Calculated properties

Formula & Space group & Method & Result \\
\hline
Y-Pd-Ga compound Y2PdGa10 & I4/mmm, tetragonal & r²SCAN & closest Ga–Ga contact distance 2.38 Å; first-neighbor distance r(Pd–Ga) 2.55 Å; first-neighbor distance r(Y–Ga) 3.17 Å \\
titanium manganese antimonide Ti4MnSb2 & I4/mcm, tetragonal & r²SCAN & closest Mn–Mn contact distance 2.49 Å; first-neighbor distance r(Ti–Mn) 2.58 Å; first-neighbor distance r(Ti–Sb) 2.84 Å \\
Sr6Ge2ON & P21/c & r²SCAN+rVV10 & first-neighbor distance r(Sr–N) 2.53 Å; first-neighbor distance r(Sr–O) 2.56 Å; first-neighbor distance r(Sr–Ge) 3.30 Å \\
Sc12Co6In & Im-3 & r²SCAN & closest Co–Co contact distance 2.14 Å; first-neighbor distance r(Sc–Co) 2.48 Å; first-neighbor distance r(Sc–In) 3.19 Å \\
Mn4Rh2As3 & Amm2 & r²SCAN & first-neighbor distance r(Mn–As) 2.43 Å; first-neighbor distance r(Rh–As) 2.45 Å \\
Sr2PaS4 & Pbam & r²SCAN+rVV10 & first-neighbor distance r(Pa–S) 2.69 Å; first-neighbor distance r(Sr–S) 2.97 Å \\
AgC4O2Br2 & P2_1/c, monoclinic & r²SCAN+rVV10 & first-neighbor distance r(C–O) 1.25 Å; closest C–C contact distance 1.39 Å; first-neighbor distance r(C–Br) 1.88 Å; first-neighbor distance r(Ag–O) 2.20 Å \\
Ba3AgZn3 & C2/m & r²SCAN & closest Zn–Zn contact distance 2.59 Å; first-neighbor distance r(Ag–Zn) 2.77 Å; first-neighbor distance r(Ba–Zn) 3.35 Å; first-neighbor distance r(Ba–Ag) 3.47 Å \\
K2Hg2(SO3)Cl4 & P2_1/m, monoclinic & r²SCAN & first-neighbor distance r(O–S) 1.46 Å; first-neighbor distance r(Hg–Cl) 2.35 Å; first-neighbor distance r(Hg–S) 2.39 Å; first-neighbor distance r(K–O) 2.57 Å \\
Ti-Ni-Ga compound TiNi3Ga2 & P-3m1, trigonal & r²SCAN & first-neighbor distance r(Ni–Ga) 2.46 Å; first-neighbor distance r(Ti–Ni) 2.51 Å \\
cesium lithium copper bromide Cs2LiCu2Br6 & C2/m, monoclinic & r²SCAN+rVV10 & first-neighbor distance r(Cu–Br) 2.32 Å; first-neighbor distance r(Li–Br) 2.69 Å; first-neighbor distance r(Cs–Br) 3.69 Å \\
Ca-Au-Al compound Ca2Au2Al3 & C2/m, monoclinic & r²SCAN & first-neighbor distance r(Au–Al) 2.58 Å; first-neighbor distance r(Ca–Au) 3.04 Å \\
Nb8In & I4/mmm & r²SCAN & closest Nb–Nb contact distance 2.79 Å; first-neighbor distance r(Nb–In) 2.93 Å \\
palladium tin arsenide Pd3Sn2As & Cmc2_1, orthorhombic & r²SCAN & first-neighbor distance r(Pd–As) 2.48 Å; first-neighbor distance r(Pd–Sn) 2.64 Å \\
Na2Sr2NpO6 & C2/m & r²SCAN+U & first-neighbor distance r(Np–O) 2.05 Å; first-neighbor distance r(Na–O) 2.39 Å; first-neighbor distance r(Sr–O) 2.47 Å \\
C14H15NO2S & P-1 & r²SCAN+rVV10 & first-neighbor distance r(H–N) 1.02 Å; first-neighbor distance r(C–H) 1.08 Å; closest C–C contact distance 1.39 Å; first-neighbor distance r(O–S) 1.44 Å \\
Cs2C3HO3N3·2H2O & Imm2 & r²SCAN & first-neighbor distance r(O–H) 0.98 Å; first-neighbor distance r(N–H) 1.02 Å; first-neighbor distance r(C–O) 1.26 Å; first-neighbor distance r(C–N) 1.33 Å; first-neighbor distance r(Cs–O) 3.20 Å \\
V-Pd-Pt compound VPd2Pt5 & Pbam, orthorhombic & r²SCAN & first-neighbor distance r(V–Pt) 2.68 Å; first-neighbor distance r(Pd–Pt) 2.69 Å; closest Pt–Pt contact distance 2.73 Å \\
ZrPt6Cd & P4/mmm & r²SCAN & closest Pt–Pt contact distance 2.81 Å; first-neighbor distance r(Zr–Pt) 2.81 Å; first-neighbor distance r(Pt–Cd) 2.85 Å \\
rubidium uranium bromide RbUBr6 & R-3, rhombohedral & r²SCAN+rVV10 & first-neighbor distance r(U–Br) 2.68 Å; first-neighbor distance r(Rb–Br) 3.74 Å \\
copper manganese iodide Cu2MnI4 & P-42m, tetragonal & r²SCAN+U+rVV10 & first-neighbor distance r(Cu–I) 2.60 Å; first-neighbor distance r(Mn–I) 2.72 Å \\
HfNiRhSn & F-43m & r²SCAN & first-neighbor distance r(Hf–Ni) 2.75 Å; first-neighbor distance r(Hf–Rh) 2.75 Å; first-neighbor distance r(Ni–Sn) 2.75 Å \\
calcium chromium nitride Ca2Cr2N3 & C2/m, monoclinic & r²SCAN & first-neighbor distance r(Cr–N) 1.85 Å; first-neighbor distance r(Ca–N) 2.39 Å \\
potassium cobalt molybdenum sulfide KCoMoS3 & P2_1/m, monoclinic & r²SCAN & first-neighbor distance r(Co–S) 2.20 Å; first-neighbor distance r(Mo–S) 2.40 Å; first-neighbor distance r(K–S) 3.14 Å \\